NaCl-type CaSe, V_Ca center by r2SCAN+rVV10 with HSE06 band edges => unpaired-electron count n_unp at a net charge of -1 1, unpaired-electron count n_unp at a net charge of -2 0.00